When a C atom (in C2H6Ga; bonded to 3 H and Ga; one of 2 alike) of the adsorbed product of the step Si-H* + GaMe3 → Si-GaMe2* + CH4 on dimerized (100) surface of Si₀.₅Ge₀.₅ with (2×1) periodicity and one hydrogen atom adsorbed on each dimer atom (at a coverage of 0.82/nm²) is calculated with r2SCAN+rVV10 (remark: one random arrangement of the alloy; the product may have lower forms), the length of the C–H bond is 1.09 Å, the length of the C–Ga bond is 1.96 Å and the height h above the top non-H atom of the adsorbate-free slab is 3.4 Å.
When a C atom (in C4H12NO3Si; bonded to 3 H and Si) of the adsorbed product of the step O-SiMe2(NMe2)* + O3 → O-SiMe(NMe2)(OOOMe)* (earlier: SiMe2(NMe2)2 binds at O-H and loses NMe2 as HNMe2) on α-cristobalite SiO2(101) with 4.9 single silanols per nm² (coverage 0.61 per nm²) is calculated with r2SCAN+rVV10 (remark: the product may have lower forms), the length of the C–H bond is 1.09 Å, the length of the C–Si bond is 1.84 Å and the height h above the top non-H atom of the adsorbate-free slab is 1.7 Å.
We ran r2SCAN+rVV10 on a C atom (bonded to 2 H, C and Al; one of 3 alike) of intact adsorbed AlEt3 on F-covered Si(100)-p(2×1) with all dimers doubly occupied (one F per dimer Si) (at a coverage of 0.85/nm²) (remark: at best metastable, as a reacted form is lower) and found that its length of the C–H bond is 1.10 Å, its C–C bond length is 1.53 Å, its length of the C–Al bond is 1.97 Å and its height h above the top non-H atom of the adsorbate-free slab is 2.5 Å.
When a C atom (in C4H9O; bonded to 3 H and C; one of 3 alike) of reacted Hf(OtBu)4 (split into C12H27HfO3 (on O) and C4H9O (on Mo)) on 0.5 ML O(3-fold hollow)/Mo(110)-(2×1) (at a coverage of 0.55/nm²) is calculated with r2SCAN+rVV10 (remark: other products may be lower), the length of the C–H bond is 1.09 Å, the C–C bond length is 1.51 Å and the height h above the top non-H atom of the adsorbate-free slab is 2.8 Å.
When a C atom (in C12H29N3Ta; bonded to 3 H and C; one of 7 alike) of the adsorbed product of the step O-H* + Ta(NtBu)(NEt2)3 → O-Ta(NtBu)(NEt2)2* + HNEt2 on non-crystalline HfO₂ carrying 6.7 OH per nm² of surface (at a coverage of 0.84/nm²) is calculated with r2SCAN+rVV10 (remark: one small patch, and a learned potential made the glass; the product may have lower forms), the length of the C–H bond is 1.09 Å, the C–C bond length is 1.53 Å and the height h above the top non-H atom of the adsorbate-free slab is 1.4 Å.
We ran r2SCAN+rVV10 on a C atom (bonded to 3 H and Si; one of 3 alike) of intact adsorbed SiHMe3 on bare β-Si3N4(0001) (coverage 0.67 per nm²) (remark: the surface is metastable, as it has a lower form; at best metastable, as a reacted form is lower) and found that its length of the C–H bond is 1.09 Å, its length of the C–Si bond is 1.85 Å and its height h above the top non-H atom of the adsorbate-free slab is 2.5 Å.